Within LAK on r²SCAN geometries, a Ga atom (bonded to 4 O; 3.20 Å from the defect) at an O vacancy holding one H (charge -1; as H on metal; the missing O was bonded to 2 In and 1 Ga; nearest metals In at 1.9 Å, In at 2.5 Å, Ga at 3.1 Å, Ga at 3.7 Å and Ga at 3.8 Å) in amorphous InGaZnO4 (remark: such values missed their lab check; a learned potential made the glass; it may ionize in a larger cell; metals trap two of the electrons, and in HSE06 such forms are almost never as stable as charge +1) is found to have a quadrupole coupling C_Q of ⁷¹Ga of -12.6 MHz.